Calculated properties

clean RuAl(110) slab, surface Ru atom (bonded to H, 6 Al and 4 Ru; level with the adsorbate-free surface's top heavy atom; one of 2 alike) beside intact adsorbed Al(NMe2)3, areal coverage of 1.00 per square nanometer by RPBE ΔSCF on r²SCAN+rVV10 geometries (remark: its lab check passed, but had no case like this) → ΔE<sub>B</sub>(Ru 3d5/2) relative to the substrate line -0.08 eV
pristine molybdenum (110) substrate, Ru atom (in O2Ru; bonded to 2 O, and to 4 Mo of the surface) of reacted RuO4 (split into ORu (on Mo) and 3 × O (on Mo)), areal coverage of 0.89 per square nanometer by RPBE ΔSCF on r²SCAN+rVV10 geometries (remark: not checked against measurements; other products may be lower; less sure for a transition metal in a compound) → ΔBE(Ru 3d5/2) vs. Ru bonded to 4 O in gas-phase RuO<sub>4</sub>, after adding the work function Φ of the adsorbate-free surface -11.19 eV
bare AlN(10-10), Ru atom (bonded to 5 C, and to 2 N and 2 Al of the surface) of intact adsorbed RuCp2, coverage 1.08 per nm² by PBEsol ΔSCF on r²SCAN+rVV10 geometries (remark: not checked against measurements; partly dissociated, with a bond stretched by over 18%; less sure for a transition metal in a compound) → core-level Ru 3d5/2 binding-energy shift (relative to Ru bonded to 10 C in gaseous RuCp2) 0.25 eV
α-cristobalite SiO<sub>2</sub>(101) surface with 4.9 single silanol groups per nm², Ru atom (in H3N2Ru; bonded to 2 N, and to 2 O of the surface) of the adsorbed product of the step O-Ru(C5H5)* + N2H4 → O-Ru(NHNH2)* + CpH (earlier: RuCp2 binds at O-H and loses Cp as CpH), areal coverage of 0.61 per square nanometer by r²SCAN ΔSCF on r²SCAN+rVV10 geometries (remark: not checked against measurements; the product may have lower forms; about the mean of a spin-split line; less sure for a transition metal in a compound) → core-level Ru 3d5/2 binding-energy shift (relative to Ru bonded to 10 C in gaseous RuCp2) 1.21 eV, initial-state part of the Ru 3d5/2 shift (relative to Ru bonded to 10 C in gaseous RuCp2) 0.98 eV, final-state (screening) part of the Ru 3d5/2 shift (relative to Ru bonded to 10 C in gaseous RuCp2) 0.23 eV
pristine ruthenium (0001) substrate, Ru atom (in C8H10O2Ru; bonded to 6 C, and to 2 Ru of the surface) of the adsorbed product of the step Ru(dmbd)(CO)3 → Ru(dmbd)(CO)2* + CO* (dmbd = 2,3-dimethylbutadiene), areal coverage of 0.99 per square nanometer by PBEsol ΔSCF on r²SCAN+rVV10 geometries (remark: not checked against measurements; the product may have lower forms; less sure for a transition metal in a compound) → core-level Ru 3d5/2 binding-energy shift (relative to Ru bonded to 7 C in gaseous Ru(dmbd)(CO)3, after adding the adsorbate-free surface's work function) -2.01 eV
pristine platinum (111) substrate, Ru atom (in C9H9O3Ru; bonded to 7 C, and to Pt of the surface) of the adsorbed product of the step Ru(dmbd)(CO)3 → C9H9O3Ru* + H* (Ru(dmbd)(CO)3 dissociates at a C-H bond of one of the diene's methyls; dmbd = 2,3-dimethylbutadiene), areal coverage of 0.94 per square nanometer by r²SCAN ΔSCF on r²SCAN+rVV10 geometries (remark: not checked against measurements; the program warned about the relaxation's electronic state; the product may have lower forms; less sure for a transition metal in a compound) → core-level Ru 3d5/2 binding-energy shift (relative to Ru bonded to 7 C in gaseous Ru(dmbd)(CO)3, after adding the adsorbate-free surface's work function) -1.09 eV, initial-state part of the Ru 3d5/2 shift (relative to Ru bonded to 7 C in gaseous Ru(dmbd)(CO)3, after adding the adsorbate-free surface's work function) 1.31 eV, final-state (screening) part of the Ru 3d5/2 shift (relative to Ru bonded to 7 C in gaseous Ru(dmbd)(CO)3, after adding the adsorbate-free surface's work function) -2.40 eV
amorphous Si3N4 with 4.3 NH2 and 4.3 NH per nm², Ru atom (in C9H10O2Ru; bonded to 8 C) of reacted RuCpEt(CO)2 (inserted into a surface Si-N bond), coverage 0.86 per nm² by PBEsol ΔSCF on r²SCAN+rVV10 geometries (remark: not checked against measurements; one small patch, and a learned potential made the glass; the surface is metastable, as it has a lower form; other products may be lower; less sure for a transition metal in a compound) → core-level Ru 3d5/2 binding-energy shift (relative to Ru bonded to 8 C in gaseous RuCpEt(CO)2) -2.73 eV
clean RuO<sub>2</sub>(110) slab, surface Ru atom (bonded to 6 O; 1.1 Å below the surface's top heavy atom; one of 6 alike) by RPBE ΔSCF on r²SCAN+rVV10 geometries → ΔE<sub>B</sub>(Ru 3d5/2) relative to the substrate line 0.25 eV
hydroxylated (-111) face of monoclinic-phase HfO<sub>2</sub> bearing 2.3 terminal and 2.3 bridging OH groups per square nanometer, Ru atom (bonded to 10 C) of intact adsorbed (2,4-dimethylpentadienyl)(ethylcyclopentadienyl)ruthenium, areal coverage of 0.76 per square nanometer by r²SCAN ΔSCF on r²SCAN+rVV10 geometries (remark: not checked against measurements; less sure for a transition metal in a compound) → core-level Ru 3d5/2 binding-energy shift (relative to Ru bonded to 10 C in gaseous Ru(EtCp)(dmpd)) 0.01 eV, initial-state part of the Ru 3d5/2 shift (relative to Ru bonded to 10 C in gaseous Ru(EtCp)(dmpd)) 0.86 eV, final-state (screening) part of the Ru 3d5/2 shift (relative to Ru bonded to 10 C in gaseous Ru(EtCp)(dmpd)) -0.85 eV